Computed values

HISS gives the (001) surface of IrSbAs (space group P21/c) (8.8 Å film) a computed band-gap energy of 0.00 eV. In experiments on bulk IrSbAs (phase not stated), the band gap is 0.4 eV (ceramic, approximate thermal gap, sintered sample, data up to 800 K, resistivity versus temperature).

HSEsol gives rutile plumbic oxide a computed band-gap energy of 0.00 eV. In experiments on PbO2 (P42/mnm), the optical gap is 1.7 eV (β).

HSE06 predicts that the (100) surface of MgHg2Se3 (space group Imm2) (8.6 Å film) has a computed band-gap energy of 1.91 eV.

HSE06 gives a (001)-oriented film of Al$_2$CoY (slab thickness of about 14 Å) a computed band-gap energy of 0.00 eV.

PBEsol predicts that the (10$\bar{1}$1) surface of Sn$_4$Ti$_6$Hf (space group R$\bar{3}$m) (t$_{film}$ = 9.5 Å) has a computed band-gap energy of 0.00 eV.

SG4 predicts that LaY3S6 (space group P21/m) has a computed band-gap energy of 0.97 eV.

BEEF-vdW predicts that the (10$\bar{1}$0) surface of Ni$_2$W (space group P6/mmm) (t$_{film}$ = 7.0 Å) has a computed band-gap energy of 0.00 eV.

HSE06 gives a (10$\bar{1}$1)-oriented film of Ag$_2$Pd$_7$ (~11 Å slab cut parallel to {311} of the cubic parent structure, with Li occupying the outermost Ag sites) a computed band-gap energy of 0.00 eV.